Sc2Bi4O9 (C2/m)
functional: PBEsol
calculated minimum direct band gap: 1.553 eV

Ti4CrMoCo2 (P4/mmm)
functional: PBEsol
density of states within about 0.2 eV of the Fermi energy: 0.958 states/eV per atom
spin polarisation near the Fermi level: -1.13 %
G_H: 64.36 GPa
Young's modulus E in the Hill approximation: 173.0 GPa
c11: 280.9 GPa
c12: 155.0 GPa

chalcopyrite MgSiAs2 (I-42d), +2.25% shear strain between [100] and [001]
functional: HSE06
strong-absorption onset (α = 10 μm⁻¹): 3.001 eV
reflectance R at λ = 589 nm: 27.19 %
optical constant n at 589 nm: 3.179
extinction coefficient k at 589 nm: 0.001
optical constant n at 193 nm: 1.842
extinction coefficient k at 193 nm: 2.539

BaPd2As2 (P4/mmm), at 3 GPa
functional: RPA@r²SCAN
enthalpy relative to the I4/mmm phase: -0.860 meV atom⁻¹